Within DD-r²SCAN, a Lu_{Hf}-Lu_{Hf} pair in monoclinic hafnium oxide (net magnetization 1 μB (q = -1), 0 μB (q = -2), metastable geometry for q = -2) (remark: one charge is never the lowest (negative U); the pair isn't bound at some charges) is found to have a configuration coordinate displacement ΔQ for the -1/-2 transition of 3.52 amu^½ Å and a largest single-atom relaxation between charge states -1 and -2 of 0.19 Å.